Crystal & Space group & Case & Method & Remark & Result \\
\hline
VMn$_3$Ga$_2$C$_2$ & P3m1 & - & PBEsol & - & average DOS within approximately ±0.2 eV of the Fermi level 0.581 states/eV per atom; spin polarization near the Fermi level -12.11 %; Voigt–Reuss–Hill shear modulus 111.1 GPa; E$_{VRH}$ 279.6 GPa; elastic stiffness coefficient c$_{11}$ 325.9 GPa; elastic stiffness coefficient c$_{12}$ 113.1 GPa \\
La$_3$RuZn$_2$ & P4/mmm & - & HISS & - & average DOS within approximately ±0.2 eV of the Fermi level 0.822 states/eV per atom \\
Ta$_3$ZrW$_2$ & P4/mmm & - & r2SCAN & - & average DOS within approximately ±0.2 eV of the Fermi level 0.933 states/eV per atom \\
Ta2Rh & I4/mcm & on the lattice of Ta2Co & SCAN & - & average DOS within approximately ±0.2 eV of the Fermi level 0.593 states/eV per atom \\
CdPbBi2 & I-42d & - & PBEsol & - & average DOS within approximately ±0.2 eV of the Fermi level 0.213 states/eV per atom \\
Fe$_4$Ag$_5$ & I4/mmm & same cell size and shape as Fe$_4$Pt$_5$ & v2-sregTM & - & average DOS within approximately ±0.2 eV of the Fermi level 0.418 states/eV per atom; spin polarization near the Fermi level -33.14 %; highest spin moment of any atom 2.646 μ_B \\
MgCa$_2$Pt$_2$ & Immm & - & r2SCAN & - & average DOS within approximately ±0.2 eV of the Fermi level 0.391 states/eV per atom; unscreened plasma energy averaged over polarisation directions 5.035 eV; orientation-averaged ρλ product 14.61 10⁻¹⁶ Ω m² \\
Ti$_4$C$_2$SbTe & P$\bar{6}$m2 & - & r2SCAN & doubtful: the average over energy may be far from the value at the Fermi level itself, and can even change the other way & average DOS within approximately ±0.2 eV of the Fermi level 0.547 states/eV per atom \\
LuCo$_3$B$_2$ & P6/mmm & - & r2SCAN & - & average DOS within approximately ±0.2 eV of the Fermi level 0.541 states/eV per atom; unscreened plasma energy averaged over polarisation directions 4.367 eV; in-plane Drude plasma frequency 2.279 eV; free-carrier plasma energy in the c direction 6.843 eV; orientation-averaged ρλ product 10.91 10⁻¹⁶ Ω m²; ab-plane ρ × λ 33.12 10⁻¹⁶ Ω m² \\
Cu2HgGeSe2Te2 & Fmm2 & +1.6% biaxial strain in the (010) plane, other dimensions held & vdW-DF3-opt2 & - & average DOS within approximately ±0.2 eV of the Fermi level 0.130 states/eV per atom \\
Sc$_2$Ge & P4/nmm & - & HSE06 & - & average DOS within approximately ±0.2 eV of the Fermi level 0.328 states/eV per atom \\
VPd & Pmma & - & rev-vdW-DF2 & - & average DOS within approximately ±0.2 eV of the Fermi level 1.254 states/eV per atom; Fermi velocity averaged over the Fermi surface 2.734 10⁵ m/s \\